Simulation summary

trigonal Se (10-10) grown on tetragonal GeO₂ (101) | r²SCAN+rVV10 with HSE06 band edges | band offset VBM(Se) − VBM(GeO₂): 2.27 eV | band offset CBM(Se) − CBM(GeO₂): 0.0995 eV
Fm-3m CaTe(100) on Pnma Sr2Ge(100) | r²SCAN+rVV10 with HSE06 band edges | band offset VBM(CaTe) − VBM(Sr₂Ge): -1.80 eV | band offset CBM(CaTe) − CBM(Sr₂Ge): -0.564 eV
HfO₂ (011) (Pbca) grown on hexagonal CuAlO₂ (11-20) | r²SCAN+rVV10 with HSE06 band edges | band offset VBM(HfO₂) − VBM(CuAlO₂): -1.68 eV | band offset CBM(HfO₂) − CBM(CuAlO₂): 0.823 eV
cubic AlAs (110) grown on rhombohedral MoS₂ (0001) | r²SCAN+rVV10 with HSE06 band edges | band offset VBM(AlAs) − VBM(MoS₂): -0.0507 eV | band offset CBM(AlAs) − CBM(MoS₂): 0.518 eV
layered perovskite Ca₃Ti₂O₇ (100) grown on cubic Si (100) | r²SCAN+rVV10 with HSE06 band edges | band offset VBM(Ca₃Ti₂O₇) − VBM(Si): -3.03 eV | band offset CBM(Ca₃Ti₂O₇) − CBM(Si): -0.113 eV
trigonal SrMg₂Bi₂ (0001) grown on orthorhombic Cs₂S₃ (110) | r²SCAN+rVV10 with HSE06 band edges | band offset VBM(SrMg₂Bi₂) − VBM(Cs₂S₃): 1.48 eV | band offset CBM(SrMg₂Bi₂) − CBM(Cs₂S₃): -0.375 eV
rhombohedral SnSb₂Te₄ (0001) grown on cubic perovskite RbCaF₃ (100) | r²SCAN+rVV10 with HSE06 band edges | band offset VBM(SnSb₂Te₄) − VBM(RbCaF₃): 3.46 eV | band offset CBM(SnSb₂Te₄) − CBM(RbCaF₃): -5.04 eV
orthorhombic KCuO₂ (010) grown on trigonal Nd₂O₂S (0001) | r²SCAN+rVV10 with HSE06 band edges (remark: 4f levels left out) | band offset VBM(KCuO₂) − VBM(Nd₂O₂S): 0.615 eV | band offset CBM(KCuO₂) − CBM(Nd₂O₂S): -0.334 eV
tetragonal RuIn₃ (101) grown on tetragonal AlInAs₂ (100) [zincblende (110)] | r²SCAN+rVV10 with HSE06 band edges | band offset VBM(RuIn₃) − VBM(AlInAs₂): 0.598 eV | band offset CBM(RuIn₃) − CBM(AlInAs₂): -0.241 eV
rhombohedral RbNdSe₂ (0001) grown on cubic AlP (111)A, lattice match 2 | r²SCAN+rVV10 with HSE06 band edges (remark: 4f levels left out) | band offset VBM(RbNdSe₂) − VBM(AlP): 1.97 eV | band offset CBM(RbNdSe₂) − CBM(AlP): 2.21 eV
Fm-3m Mg2Si(111) on I41/a CaZnF4(001) | r²SCAN+rVV10 with HSE06 band edges | band offset VBM(Mg₂Si) − VBM(CaZnF₄): 6.73 eV | band offset CBM(Mg₂Si) − CBM(CaZnF₄): -0.560 eV
orthorhombic K₂PtS₂ (011) grown on tetragonal BaMoO₄ (001) | r²SCAN+rVV10 with HSE06 band edges | band offset VBM(K₂PtS₂) − VBM(BaMoO₄): 3.50 eV | band offset CBM(K₂PtS₂) − CBM(BaMoO₄): 0.383 eV
cubic GaP (110) grown on hexagonal AlN (11-20) | r²SCAN+rVV10 with HSE06 band edges | band offset VBM(GaP) − VBM(AlN): 2.16 eV | band offset CBM(GaP) − CBM(AlN): -1.27 eV
R3m MoS2(0001) on C2/c Ta2O5(100) | r²SCAN+rVV10 with HSE06 band edges | band offset VBM(MoS₂) − VBM(Ta₂O₅): 2.87 eV | band offset CBM(MoS₂) − CBM(Ta₂O₅): -0.404 eV
orthorhombic CaSO₄ (100) grown on rhombohedral KPrO₂ (0001) | r²SCAN+rVV10 with HSE06 band edges (remark: 4f levels left out) | band offset VBM(CaSO₄) − VBM(KPrO₂): -5.98 eV | band offset CBM(CaSO₄) − CBM(KPrO₂): -2.78 eV
cubic CdSe (110) grown on rhombohedral CuGaO₂ (01-12) | r²SCAN+rVV10 with HSE06 band edges | band offset VBM(CdSe) − VBM(CuGaO₂): 0.0481 eV | band offset CBM(CdSe) − CBM(CuGaO₂): -1.00 eV
monoclinic Ga₂O₃ (100) grown on orthorhombic Sr₃Sn₂O₇ (100) | r²SCAN+rVV10 with HSE06 band edges | band offset VBM(Ga₂O₃) − VBM(Sr₃Sn₂O₇): -0.847 eV | band offset CBM(Ga₂O₃) − CBM(Sr₃Sn₂O₇): -0.809 eV
rhombohedral YOF (0001) grown on SiO₂ (101) (P4₁2₁2) | r²SCAN+rVV10 with HSE06 band edges | band offset VBM(YOF) − VBM(SiO₂): 1.08 eV | band offset CBM(YOF) − CBM(SiO₂): 0.186 eV
cubic AlSb (110) grown on rhombohedral Ga₇Te₁₀ (01-12) | r²SCAN+rVV10 with HSE06 band edges | band offset VBM(AlSb) − VBM(Ga₇Te₁₀): 0.303 eV | band offset CBM(AlSb) − CBM(Ga₇Te₁₀): 0.369 eV
P63/mmc WS2(0001) on Fm-3m NaBr(100) | r²SCAN+rVV10 with HSE06 band edges | band offset VBM(WS₂) − VBM(NaBr): 1.38 eV | band offset CBM(WS₂) − CBM(NaBr): -2.45 eV
tetragonal Ga₂AsP (100) [zincblende (110)] grown on monoclinic Sr₂B₂O₅ (100), lattice match 3 | r²SCAN+rVV10 with HSE06 band edges | band offset VBM(Ga₂AsP) − VBM(Sr₂B₂O₅): 1.89 eV | band offset CBM(Ga₂AsP) − CBM(Sr₂B₂O₅): -2.52 eV
orthorhombic AlInN₂ (110) [wurtzite (10-10)] grown on apatite Ca₅P₃O₁₂F (11-20) | r²SCAN+rVV10 with HSE06 band edges | band offset VBM(AlInN₂) − VBM(Ca₅P₃O₁₂F): 2.06 eV | band offset CBM(AlInN₂) − CBM(Ca₅P₃O₁₂F): -2.97 eV
cubic ZnSe (110) grown on tetragonal Ba₂ZnN₂ (001) | r²SCAN+rVV10 with HSE06 band edges | band offset VBM(ZnSe) − VBM(Ba₂ZnN₂): -2.35 eV | band offset CBM(ZnSe) − CBM(Ba₂ZnN₂): -1.19 eV
cubic LiCl (100) grown on cubic Ge (100) | r²SCAN+rVV10 with HSE06 band edges | band offset VBM(LiCl) − VBM(Ge): -3.58 eV | band offset CBM(LiCl) − CBM(Ge): 3.64 eV